Calculated properties

When the band of the Si-C stretch of CH3 bonded to Si (one mode per cell) at the reacting site after the step O-H* + HfCl4 → O-HfCl3* + HCl on silylated α-cristobalite SiO₂(101) (OSiMe3 coverage 2.4 nm⁻², OH coverage 2.4 nm⁻²) (1.6 nm² cell) is calculated with rev-vdW-DF2 (remark: such values missed their lab check in r2SCAN+rVV10; one of several forms of this termination; the product may have lower forms; less sure, as it couples to atoms that were held), the harmonic vibrational wavenumber ν̃ is 654 cm-1.